Computed values

Q: What does DFT-PBE give for zinc blende AlP in No. 216 (lattice parameters set to GaP values)?
A: The hole mass (harmonic mean over directions) is 0.355 m_e.

Q: What does DFT-r2SCAN give for MgSiO3 in No. 155 (remark: doubtful)?
A: The hole mass (harmonic mean over directions) is 2.622 m_e.

Q: What does GFN1-xTB (tight binding) give for SnSi3Ge4 in No. 115 (+0.8% uniaxial deformation along [001]) (remark: doubtful: the gap is so narrow that the bands may be inverted)?
A: The hole mass (harmonic mean over directions) is 0.127 m_e.

Task: estimate the GLLB-SC result for GaBN2 in No. 189 (under 2 GPa) (remark: doubtful).
Answer: hole mass (harmonic mean over directions) 1.586 m_e